compound & space group & system & functional & remark & VBM depth below vacuum [eV] \\
\hline
HgGeS (11-20) surface & P3m1 & film thickness 10.7 Å & MS1 & - & 5.37 \\
HgCdO2 (11-20) surface & R-3m & film thickness 7.0 Å & r2SCAN meta-GGA & - & 5.67 \\
MoZrSe4 & Cm & freestanding sheet, layer count 1 & HSE03 & - & 6.17 \\
LuNaSe2 (11-20) surface & R-3m & film thickness 10.0 Å & sX-LDA & - & 5.27 \\
Mo2SSeTe2 & C2/m & freestanding sheet, 2L & HSE06+D3 & - & 4.34 \\
Mo2STe3 & C2/m & freestanding sheet, 4L & HISS+SOC & - & 4.78 \\
Al2NP & R3m & (11-20) surface, 8.7 Å film & HSE06 hybrid DFT & - & 5.44 \\
HgMgTe2 (100) surface & Pmn21 & film thickness 4.6 Å & HSE06 hybrid DFT & - & 5.92 \\
In2Ga2Se3Te & Pm & sheet, 3 layers & PBEsol+D3(BJ) & doubtful & 5.56 \\
PtSnS & Pca21 & (100) surface, 12.2 Å film & DFT (PBEsol) & - & 4.73 \\
Gd2O3 (gadolinium oxide) & - & (11-20)-oriented film, roughly 7 Å in thickness, outermost Gd sites occupied by Sc & HSE06 hybrid DFT & - & 5.97 \\
Cd4MgO5 (100) surface & I-4 & film thickness 15.7 Å & r2SCAN meta-GGA & - & 5.80 \\